Computed values

| Formula | Space group | Theory | Formation energy [eV per atom] |
|---|---|---|---|
| KNaTeS2 | Cmc2_1 | r2SCAN+rVV10 | -0.89 |